First-principles data

compound, symmetry, theory, result
La5Ru2Ag, I4/mcm, DFT (r2SCAN), number of electrons in occupied 5d states per La atom 2.2; occupied La 5d band center relative to the Fermi level -1.83 eV; number of electrons in occupied 4f states per La atom 0.2; occupied La 4f band center relative to the Fermi level -1.59 eV; number of electrons in occupied 4d states per Ru atom 7.4; occupied Ru 4d band center relative to the Fermi level -2.06 eV
La2MgIr4As3, P-4m2, DFT (r2SCAN), number of electrons in occupied 5d states per La atom 2.2; occupied La 5d band center relative to the Fermi level -3.12 eV; number of electrons in occupied 4f states per La atom 0.2; occupied La 4f band center relative to the Fermi level -2.07 eV; number of electrons in occupied 5d states per Ir atom 8.0; occupied Ir 5d band center relative to the Fermi level -3.06 eV
Co21Al2B6, "Fm-3m, no. 225", DFT (r2SCAN), number of electrons in occupied 3d states per Co atom 7.8; occupied Co 3d band center relative to the Fermi level -2.50 eV; number of electrons in occupied 3p states per Al atom 2.5; occupied Al 3p band center relative to the Fermi level -3.94 eV; number of electrons in occupied 2p states per B atom 2.8; occupied B 2p band center relative to the Fermi level -4.66 eV
Ge5SbTe4, "I4/mmm, no. 139", r²SCAN+rVV10, number of electrons in occupied 4s states per Ge atom 1.8; occupied Ge 4s band center relative to the Fermi level -7.64 eV; number of electrons in occupied 4p states per Ge atom 2.3; number of electrons in occupied 5s states per Sb atom 1.6; occupied Sb 5s band center relative to the Fermi level -9.11 eV; number of electrons in occupied 5p states per Sb atom 3.1